{"compound": "ZrFeRhGa", "space_group": "F-43m", "system": "biaxial ε∥ = +1.5%, (001) plane", "method": "r2SCAN", "lowest optical phonon at the zone centre (negative if imaginary) [cm⁻¹]": 178.6}
{"compound": "Ta2AlC MAX phase", "space_group": "P6_3/mmc", "method": "r2SCAN", "lowest optical phonon at the zone centre (negative if imaginary) [cm⁻¹]": 65.50}